Calculated properties

Calculations on SrRuO3 (SRO) in Pm-3m, no. 221 (constrained to the SrHfO3 lattice) with MACE-MPA-0 (machine-learned potential) yield a lowest optical phonon frequency at Γ (imaginary shown as negative) of -66.65 cm^-1.
Calculations on GeSnO3 in Amm2, no. 38 (constrained to the GeTiO3 lattice) with GGA-PBE yield a lowest optical phonon frequency at Γ (imaginary shown as negative) of -203.6 cm^-1.
Calculations on Hf2VCN2 in P3m1, no. 156 with PET-OMAD-S (machine-learned potential) yield a lowest optical phonon frequency at Γ (imaginary shown as negative) of 105.7 cm^-1.
With PET-OMAD-S (machine-learned potential), we obtain for Lu2In3Sn3 intermetallic in Pmm2, no. 25 a lowest optical phonon frequency at Γ (imaginary shown as negative) of 45.81 cm^-1.
With PBE+D3(BJ), we obtain for Al3InP4 (aluminum indium phosphide) in P-43m, no. 215 (-0.5% strain applied along the [001] axis) a lowest optical phonon frequency at Γ (imaginary shown as negative) of 90.20 cm^-1.
With PET-OMat-S (machine-learned potential), we obtain for tetragonal perovskite barium titanate ((001) in-plane biaxial strain of +2%) a lowest optical phonon frequency at Γ (imaginary shown as negative) of -248.1 cm^-1.
Calculations on Na2CoGeO4 in P-3m1, no. 164 with PET-OMat-S (machine-learned potential) yield a lowest optical phonon frequency at Γ (imaginary shown as negative) of -92.32 cm^-1.
Calculations on rock-salt scandium nitride ((001) in-plane biaxial strain of -2.25%) with GGA-PBEsol yield a lowest optical phonon frequency at Γ (imaginary shown as negative) of 250.4 cm^-1.